Computed values

mullite-type Al5O6(BO3) by r²SCAN -> second-order elastic constant C11 341 GPa, second-order elastic constant C12 112 GPa, second-order elastic constant C13 134 GPa, second-order elastic constant C22 240 GPa, second-order elastic constant C23 124 GPa, second-order elastic constant C33 267 GPa
monoclinic In2USnTe4 in No. 10 by r2SCAN+rVV10 -> E_form -0.51 eV atom⁻¹
La2CoPt in Amm2 by r²SCAN (remark: metallic, and in good metals electrons carry most of the heat) -> bulk/shear modulus ratio 3.26, longitudinal sound velocity 3.11 km/s, sound velocity v_T (shear mode) 1.45 km/s, average elastic wave velocity v_m 1.63 km/s, Debye temperature θ_D 168 K, lower limit of lattice thermal conductivity 0.40 W m-1 K-1
rhombohedral BaPt3 in No. 166 by r²SCAN -> Ba 5p electron count per atom (filled states) 6.0, mean energy of the filled barium 5p states measured from the Fermi level -13.59 eV, Pt 5d electron count per atom (filled states) 9.1, mean energy of the filled platinum 5d states measured from the Fermi level -3.04 eV
NbRhCuGa in F-43m by r2SCAN with spin–orbit coupling -> valence-band spin-splitting energy 5 meV, spin-orbit-induced spin splitting in the conduction band 0.00 meV
monoclinic SrPb2PuO6 in No. 12 by r2SCAN+U -> atomic volume 17.1 Å³/atom
tetragonal ThAu2Al2 in No. 129 by r²SCAN -> average volume of thorium atoms by Bader partitioning 23.4 Å^3, average volume of gold atoms by Bader partitioning 30.4 Å^3, average volume of aluminum atoms by Bader partitioning 8.2 Å^3
corundum-type Mg4Ta2O9 in P-3c1 by HSE -> theoretical band gap E_g 5.98 eV
TlAtCl4 in Fddd by r2SCAN+rVV10 -> nearest-neighbour bond length d(At–Cl) 2.59 Å, nearest-neighbour bond length d(Tl–Cl) 3.26 Å
monoclinic FrHBrCl in No. 6 by r2SCAN+rVV10 -> hole mass 16° off [101] 1.4 m0, hole effective mass along b 3.9 m0, hole mass 16° off [10−1] 6.9 m0
monoclinic Y2Ga5 in No. 12 by r²SCAN -> ⟨q_Bader⟩(Y) 1.62 e, ⟨q_Bader⟩(Ga) -0.65 e
monoclinic Ba4BiAsBr2 in No. 10 by r2SCAN+rVV10 -> As 4s electron count per atom (filled states) 1.8, occupied As 4s band center relative to the valence band maximum -8.72 eV, As 4p electron count per atom (filled states) 5.0, occupied As 4p band center relative to the valence band maximum -0.78 eV, Br 4p electron count per atom (filled states) 5.8, occupied Br 4p band center relative to the valence band maximum -4.57 eV
monoclinic Rb2MgPd2O6 in No. 12 by r²SCAN -> density of states effective mass for electrons 3.5 m0, conduction band effective density of states N_c at 300 K 1.6e+20 cm^-3, energy distance from the lowest conduction band to the next 0.32 eV, hole effective mass 2.3 m0, hole density-of-states effective mass 4.5 m0, effective DOS N_v (T = 300 K) 2.4e+20 cm^-3
orthorhombic Ba5(BO3)3Cl in No. 20 by r²SCAN -> density of states effective mass for electrons 0.68 m0, conduction band effective density of states N_c at 300 K 1.4e+19 cm^-3, energy distance from the lowest conduction band to the next 0.63 eV, hole effective mass 3.7 m0, hole density-of-states effective mass 3.7 m0, effective DOS N_v (T = 300 K) 1.8e+20 cm^-3
Na2AgNpSe4 in P2/m by HSE -> theoretical band gap E_g 0.00 eV
CaTi(PO4)2 in C2/m by r²SCAN -> energy separation between the two highest valence bands 0.25 eV
monoclinic C10H10Br4MnN2 in No. 15 by r2SCAN+rVV10 -> Neel temperature 0.88 K, mean-field ordering temperature 2.6 K, T_CW -3.9 K, total magnon bandwidth W_mag 0.22 meV, speed of the fastest magnons 0.13 km/s, lowest magnon velocity 0.05 km/s
RhGaAl4 in I41/amd by r²SCAN -> position of the reflectivity dip 580 nm, reflectivity at the bottom of the spectral dip 43 %
Nb2InC MAX phase by r²SCAN -> mean imaginary part of the interband dielectric function from 800 to 2500 nm 25
Mg2Co5SnB2 in P4/mbm by r²SCAN -> nearest-neighbour bond length d(Co–B) 2.02 Å, nearest-neighbour bond length d(Co–Sn) 2.58 Å, nearest-neighbour bond length d(Mg–B) 2.58 Å
Sr3AgGa3 in C2/m by r²SCAN -> electronic density of states at the Fermi level N(E_F) 0.71 per eV per atom
monoclinic Ba3Ag4Ge2 in No. 12 by r²SCAN -> atomic volume 29.4 Å³/atom
ZrGa2Al3 in C2/c by r²SCAN (remark: elastically unstable) -> crystallographic density D_x 5.09 g/cm3
monoclinic Cs2ZrBr4Cl2 in No. 12 by r2SCAN+rVV10 -> theoretical band gap E_g 3.20 eV